DFT results

initially bare Si(100), with buckled dimers (p(2×2)), after adsorbing 3.4 HF per nm², 1.18 nm² cell by r2SCAN+rVV10 (remark: from a provisional projection) => ⟨ICOHP⟩ of intact Si–Si back bonds, before modification, surface Si sites taking up 1 added F -5.43 eV, final-state average ICOHP of the unbroken back bonds to Si of surface Si atoms having 1 added F neighbors -5.48 eV